First-principles data

Compound	Space group	Case	Method	Remark	Result
monoclinic HfO2	P21/c	interstitial Cu, in its lowest form at each charge	DD-r2SCAN	the supercell may bias an open shell's anisotropy; not checked against measurements	biaxial strain coefficient of the formation energy ((001) plane, tensile strain positive) in charge state +2, Fermi energy at the valence-band maximum -114 meV/%; strain sensitivity of the charged-state formation energy at the VBM, q = +2, uniaxial tensile stress along [100], signed per unit tensile strain -25 meV/%
sapphire (Al2O3)	-	Cd_Al defect, lowest-energy configuration for each charge state	r2SCAN	the supercell may bias an open shell's anisotropy; not checked against measurements	slope of the defect formation energy versus biaxial strain in the (001) plane (tensile positive) for charge state 0 -311 meV/%; strain sensitivity of the defect formation energy under [100] uniaxial tensile stress, signed minimum over orientations (q = 0) -130 meV/%; rate of change of the formation energy with uniaxial-stress tensile strain along [100], q = 0, highest value over orientations -90 meV/%
β-Ga2O3	C2/m	Ta on Ga's site, in its lowest form at each charge	DD-r2SCAN	the supercell may bias an open shell's anisotropy; not checked against measurements	biaxial strain coefficient of the formation energy ((001) plane, tensile strain positive) in charge state +1, Fermi energy at the valence-band maximum -129 meV/%; strain sensitivity of the charged-state formation energy at the VBM, q = +1, uniaxial tensile stress along [100], signed per unit tensile strain -3 meV/%
InGaZnO4	P2/m	Li_Zn-N_O associate, cation-ordered structure, lowest-energy configuration for each charge state	r2SCAN	the supercell may bias an open shell's anisotropy; not checked against measurements	biaxial strain coefficient of the formation energy ((001) plane, tensile strain positive) in charge state +3, Fermi energy at the valence-band maximum -5 meV/%; strain sensitivity of the charged-state formation energy at the VBM, q = +3, uniaxial tensile stress along [100], signed per unit tensile strain -49 meV/%